Computed values

formula & space group & system & method & remark & result \\
\hline
Sn2SiGeO8 & I-4m2 & - & DFT-r2SCAN & - & compression modulus 214 GPa \\
Hf3Se2 & I4/mmm & 2D form, 3-layer-thick film & r²SCAN+D3(BJ) & - & cleavage energy Ecl 0.6 J/m^2 \\
Ga2AlB2P5(010) surface & Cm & 7.1 Å thick film & r²SCAN+D4 & - & EA 4.4 eV \\
MoAl4(100) surface & I4/m & 6.5 Å thick film & DFT-r2SCAN & - & surface energy σ 2.0 J/m^2 \\
Ba2OsH6 & Fm-3m & - & DFT-HSE06 & - & lattice parameter along the a axis 8.030 angstrom; density 6.040 g/cc; average nearest-neighbour interatomic distance 1.984 angstrom; shortest interatomic distance 1.736 angstrom \\
Cd3Hg3S5Te & P3m1 & neutral Te interstitial, 36-atom cell & DFT-r2SCAN & - & greatest distance moved by any host atom 1.375 angstrom \\
IrNiCuAg4 & Cm & - & HISS & - & DOS within ~0.4 eV of EF 0.350 states/eV per atom; formation energy referenced to the Cm phases of IrNiCu5 and IrNiAg5 41.27 meV/atom \\
Ti2NbSb & - & (110) film, about 10 Å thick (on the ordered crystal's own axes), with P for the outermost Sb & DFT-HSE06 & - & DOS within ~0.2 eV of EF 0.607 states/eV per atom \\
Sr2CoCuP2 & P-6m2 & neutral P on the Cu site, 24-atom supercell, referenced to the pure elements & DFT-HSE06 & doubtful: it includes the strain energy of another functional's geometry & energy of formation -0.2 eV \\
TaW4Mo3 & Pmmm & Re substituting for Mo (site 1 of 2), 1 in 12 & DFT-PBEsol & - & DOS within ~0.4 eV of EF 0.472 states/eV per atom \\
La2Co2Ge2N(010) surface & C2/m & 7.9 Å thick film & DFT (LDA) & - & work function Φ 3.9 eV \\
MgCoAs(110) surface & Pnma & 8.4 Å thick film & MACE-MPA-0 (machine-learned potential) & - & surface energy σ 1.2 J/m^2 \\
CeCoGe3 & I4mm & (100) surface, 6.4 Å film & PBEsol+SOC & - & surface energy σ 1.3 J/m^2 \\
Ti2Ir2In & P4/mbm & neutral Ti on the In site, 30-atom supercell, referenced to the pure elements & r²SCAN+SOC & doubtful: it includes the strain energy of another functional's geometry & energy of formation -0.1 eV \\
Mg3Ga13 & Amm2 & neutral Ga vacancy (site 1 of 7), Mg-rich environment, 32 atoms per supercell & MS-B86bl & doubtful: it includes the strain energy of another functional's geometry & energy of formation 0.4 eV \\
TiPtSi2 & Pmn21 & (010) surface, 11.1 Å film & BEEF-vdW & - & work function Φ 4.2 eV \\
Ta3MoSi2 & Fmm2 & - & DFT-PBEsol & - & formation energy -0.5 eV atom⁻¹ \\
Sc3MnS6 & R3 & Zr substituting for Sc (site 1 of 3), 1 in 9 & DFT-HSE06 & - & DOS within ~0.4 eV of EF 0.095 states/eV per atom; spin polarization near EF 97.21 %; net spin magnetisation per cell 13 μ_B; largest local magnetic moment (spin contribution) 4.532 μ_B \\
CoAgAl(110) surface & I4mm & 8.2 Å thick film & DFT-r2SCAN & - & DOS within ~0.2 eV of EF 0.636 states/eV per atom \\
InAlS3 & C2/m & neutral Al interstitial, 30-atom cell & r²SCAN+D3(BJ)-ATM & - & calculated largest gap near EF 0.549 eV; calculated highest occupied to lowest unoccupied eigenvalue gap 0.465 eV \\
TiNb5C2N4 & P1 & substitutional O impurity at the C site (next to 6 Nb), 1/8 substitution & BEEF-vdW & doubtful: it includes the strain energy of another functional's geometry & substitutional energy -2.4 eV \\
Sr2OTe & Cmcm & (110) surface, 4.1 Å film & r²SCAN+D3(BJ)-ATM & - & VBM depth below vacuum 4.0 eV \\
V6W5Mo(001) surface & Immm & 12.9 Å thick film & DFT-PBEsol & - & surface energy σ 3.2 J/m^2 \\
Zr5RuFe4(110) surface & P4/mmm & 4.5 Å thick film & DFT-HSE06 & - & DOS within ~0.2 eV of EF 0.667 states/eV per atom; spin polarization near EF -42.33 %; largest local magnetic moment (spin contribution) 2.738 μ_B \\